DFT-PBEsol predicts that Cs5F4Br (space group C2/m) has a calculated smallest direct gap of 4.288 eV. evGW@r2SCAN gives Sc3GaAl2N6 (space group P3m1) (on the lattice of In3GaAl2N6) a calculated smallest direct gap of 4.607 eV. DFT-PBEsol gives cubic Zn6TiO8 (space group Fm-3m, #225) ([111] axis strained uniaxially by -1.5%) a calculated smallest direct gap of 1.435 eV. HSE12s gives monoclinic CuSn2GaO4 (space group C2/m, #12) ([001] axis strained uniaxially by +3%) a calculated smallest direct gap of 2.566 eV, an energy relative to the unstrained cell of 6.334 meV/atom and a uniaxial stress, positive in tension of 4.715 GPa.